Simulation summary

Task: estimate the DD-r2SCAN result for the H interstitial complexed with the F interstitial in monoclinic HfO2 in P21/c, monoclinic (μ_tot(q = -1) = 1 μB, μ_tot(q = -2) = 0 μB, q = -1 in a metastable atomic configuration) (remark: one charge is never the lowest (negative U); the pair isn't bound at some charges; the host also self-traps holes; such barriers missed their lab check, and real ones can be far lower).
Answer: classical capture barrier from the configuration-coordinate curves (hole capture at charge -2) 0.67 eV and Marcus capture barrier (hole capture at charge -2) 0.22 eV